Sb6WO12 (space group R-3) by GGA-PBEsol (remark: doubtful: two programs disagree under PBEsol) -> volume 15 Å³ per atom
Mg2IrCu3 (space group R-3m) by GGA-PBEsol -> volume 14 Å³ per atom